Computed values

Experimentally, Bi2Te3 (R-3m) has a formation enthalpy of -78.24 kJ/mol (298 K). With PET-MAD-S 1.6+D3(BJ) (machine-learned potential), we obtain for rhombohedral bismuth telluride [R3m] an enthalpy of formation of -0.3 eV/atom.